Calculated properties

DFT (r2SCAN) predicts that CaGa4O7(100) surface (space group No. 15) (top layer half a plane of CaO, then 2 O) has a γ_surf of 1.13 J m-2.

r²SCAN with HSE06 band edges gives O vacancy in Ca6SnO8 (space group Fm-3m) (site 24e at 0.22 0 0, in the growth that favours it most) (remark: further charges may be stable) a formation energy (EF = Eg/2) of 1.75 eV.

r²SCAN with HSE06 band edges predicts that carbon substituting for oxygen in ferroelectric orthorhombic O2Zr (4a site (0.13, 0.43, 0.36), most favorable growth conditions for the defect) (remark: further charges may be stable) has a defect formation energy at the valence band maximum (q = +4) of -6.62 eV, a defect formation energy at the valence band maximum (q = +3) of -4.20 eV, a defect formation energy at the valence band maximum (q = +2) of -1.55 eV, a defect formation energy at the valence band maximum (q = +1) of 1.40 eV, a defect formation energy at the valence band maximum (q = 0) of 4.38 eV and a defect formation energy at the valence band maximum (q = -1) of 7.33 eV.

DFT (r2SCAN) gives Al10CeFe2(111) surface (space group No. 63) (top layer half a plane of Fe, then Al) a work function of 3.88 eV.